Calculated properties

compound  space group  system  method  Tl solution enthalpy [eV]  thallium solution energy E_sol at saturation [eV]  volume change per Tl solute atom [Å^3]
GeTi  No. 62  dilute Tl solute  r²SCAN  2.14  2.14  10.6